With HSE06, we obtain for the (11-20) surface of RbIrTe2 (space group R-3m) (10.3 Å film) (remark: doubtful: it includes the strain energy of another functional's geometry) a surface energy per unit area of 0.6 J m⁻².
With PBEsol, we obtain for a TiTaNiAu(110) slab (space group P4mm, no. 99) (film thickness 9.0 Å) a surface energy per unit area of 2.2 J m⁻².
With r2SCAN+SOC, we obtain for a Si3CSn2(010) slab (space group Cm, no. 8) (film thickness 7.7 Å) a surface energy per unit area of 1.2 J m⁻².
Calculations on a Ta2NbVN4(11-20) slab (space group P-6m2, no. 187) (film thickness 7.2 Å) with LDA (remark: doubtful: it includes the strain energy of another functional's geometry) yield a surface energy per unit area of 3.6 J m⁻².
Calculations on a TiV2(10-10) slab (space group P63/mmc, no. 194) (film thickness 8.7 Å) with HSE06 (remark: doubtful: it includes the strain energy of another functional's geometry) yield a surface energy per unit area of 2.0 J m⁻².
Calculations on a BaGeOsO6(11-20) slab (space group P312, no. 149) (film thickness 10.3 Å) with PBEsol yield a surface energy per unit area of 0.5 J m⁻².
With PET-OMAD-S (machine-learned potential), we obtain for a TaW4Mo5(101) slab (space group P4/mmm, no. 123) (film thickness 12.4 Å) a surface energy per unit area of 3.7 J m⁻².
With HSE06, we obtain for the (100) surface of Au2Ag3Zn6 (space group C2/m) (12.5 Å film) (remark: doubtful: it includes the strain energy of another functional's geometry) a surface energy per unit area of 0.8 J m⁻².
With r2SCAN+SOC, we obtain for a B2 thorium monoantimonide(110) slab (film thickness 8.1 Å) (remark: doubtful: it includes the strain energy of another functional's geometry) a surface energy per unit area of 0.8 J m⁻².
With PET-OMat-S (machine-learned potential), we obtain for a Rh5Al(100) slab (space group Cmmm, no. 65) (film thickness 11.3 Å) a surface energy per unit area of 2.2 J m⁻².
With PBEsol, we obtain for a RbCdInCl6(11-20) slab (space group P312, no. 149) (film thickness 13.3 Å) a surface energy per unit area of 0.2 J m⁻².
With HSE06, we obtain for a Ti5Te(100) slab (space group Cmmm, no. 65) (film thickness 4.0 Å) (remark: doubtful: it includes the strain energy of another functional's geometry) a surface energy per unit area of 1.6 J m⁻².